Calculated properties

[r2SCAN meta-GGA] iridium silicide (Ir2Si3) (space group #164), lattice parameters set to Co2Si3 values: electron-phonon resistivity at 300 K = 16.9 μΩ-cm
[DFT (PBEsol)] ScSb (space group P63/mmc), at 1 GPa: electron-phonon resistivity at 300 K = 17.2 μΩ-cm